DFT results

Task: estimate the r2SCAN-L result for Ca3LaAu4 (Im-3m).
Answer: electronic DOS in a window of about ±0.4 eV centered on the Fermi energy 0.684 states/eV per atom

Q: What does SevenNet-l3i5 (machine-learned potential) give for a neutral N vacancy in Gd2NCl3 (Pbcn) (24-atom cell, from the pure elements)?
A: The defect formation energy is 4.55 eV.

Task: estimate the BEEF-vdW result for La2NBi (P4/nmm).
Answer: electronic DOS in a window of about ±0.2 eV centered on the Fermi energy 0.110 states/eV per atom

Task: estimate the HSE06 result for a neutral vacant K site (VK) (site 3 of 3) in K3NaZn2Sn2 (Pm) (32-atom host supercell, chemical potentials taken from the elemental phases).
Answer: defect formation energy 1.20 eV

Task: estimate the PBEsol result for a neutral Ga-on-Mg antisite (GaMg) (12-fold site) in Mg3ZnGa4 (P-1) (32-atom supercell).
Answer: electronic DOS in a window of about ±0.4 eV centered on the Fermi energy 0.360 states/eV per atom

Q: What does r2SCAN give for a neutral In-on-Ti antisite (InTi) in Ti4AgIn3 (I4/mmm) (32-atom host supercell, chemical potentials taken from the elemental phases)?
A: The defect formation energy is 0.51 eV.

Q: What does HSE06 give for a neutral Ga-on-Al antisite (GaAl) (site 1 of 3) in GaAlO3 (Cm) (30-atom supercell)?
A: The average outward relaxation of the first-neighbor shell around the defect is 0.052 angstrom and the max. displacement of host atoms is 0.059 angstrom.

Q: What does r2SCAN give for a neutral Si-on-Ge antisite (SiGe) in Sn2GeSi (Ama2) (32-atom host supercell, chemical potentials taken from the elemental phases)?
A: The defect formation energy is 0.17 eV.

Q: What does HSE06 give for KCuTe (P-6m2)?
A: The E_f is -0.75 eV/atom.

Q: What does HSEsol give for Sc5BiSe4(0 1 0) surface (Immm) (film 8.3 angstroms in thickness)?
A: The E_vac − EF is 3.05 eV.

Task: estimate the r2SCAN result for Pd8Zn2Sb(1 1 0) surface (C2/m) (film 3.9 angstroms in thickness) (remark: doubtful).
Answer: electronic DOS in a window of about ±0.2 eV centered on the Fermi energy 0.477 states/eV per atom

Task: estimate the r2SCAN result for a neutral S-on-Ni antisite in FeCoNi4S8 (I-4m2) (28-atom cell).
Answer: average outward relaxation of the first-neighbor shell around the defect 0.080 angstrom and max. displacement of host atoms 0.089 angstrom

Q: What does PET-OMat-S (machine-learned potential) give for Y3PdAl3Si2 (P-62m)?
A: The G_Hill is 62.18 GPa, the Young's modulus E in the Hill approximation is 152.6 GPa, the elastic constant C11 is 157.4 GPa, the elastic constant C12 is 56.36 GPa, the elastic constant C13 is 58.09 GPa and the elastic constant C33 is 178.8 GPa.

Q: What does r2SCAN give for neutral He at an interstitial site (He_i) in Cu2InO4 (I41/a) (28-atom supercell) (remark: doubtful: the smearing may have much effect on the result)?
A: The net spin magnetisation per cell is 3.986 Bohr magnetons.

Task: estimate the LDA result for Ga at the Hg position (GaHg) (2-fold site) in Hg2OCl (P-1) (1 in every 16 substituted) (remark: doubtful: it includes the strain energy of another functional's geometry).
Answer: substitutional energy -1.19 eV

Task: estimate the PBEsol result for a (100) slab of YFe4Ge2 (ca. 7 Å thick, outermost germanium exchanged for tin).
Answer: mean NN distance 2.391 angstrom, thickness t measured between outermost atomic centres 7.564 angstrom and distance from a substituted site to the nearest host atom in the film 2.550 angstrom

Q: What does MACE-MPA-0 (machine-learned potential) give for VFe2PdPt5 (Fmm2)?
A: The E_f is -0.34 eV/atom.

Q: What does mBEEF give for neutral C at an interstitial site (C_i) in Mg2Pt3Ga2 (R-3m) (28-atom host supercell, chemical potentials taken from the elemental phases) (remark: doubtful: it includes the strain energy of another functional's geometry)?
A: The defect formation energy is 3.65 eV.

Task: estimate the r2SCAN result for Pb at the Ga position (PbGa) in MnGaGe (P4/nmm) (1 in every 8 substituted) (remark: doubtful).
Answer: net spin magnetisation per cell 26.13 Bohr magnetons

Task: estimate the mTASK result for RuRh2Pd(1 1 0) surface (P4/mmm) (film 3.8 angstroms in thickness).
Answer: electronic DOS in a window of about ±0.2 eV centered on the Fermi energy 1.813 states/eV per atom

Q: What does WC give for MgHg3SeTe3(11-20) surface (R3m) (film 11.3 angstroms in thickness)?
A: The VBM depth below vacuum is 5.22 eV.

Task: estimate the r2SCAN+D3(BJ) result for a neutral Pd-on-Bi antisite (PdBi) in Ti2Pd2GaBi (I-42d) (24-atom host supercell, chemical potentials taken from the elemental phases).
Answer: defect formation energy 2.05 eV

Q: What does PBEsol give for Mg3Y3PdCuGa (P3)?
A: The electronic DOS in a window of about ±0.4 eV centered on the Fermi energy is 0.734 states/eV per atom.

Q: What does PBEsol give for neutral N at an interstitial site (N_i) in Ru2PtAl3 (Cmmm) (24-atom supercell)?
A: The electronic DOS in a window of about ±0.4 eV centered on the Fermi energy is 0.167 states/eV per atom.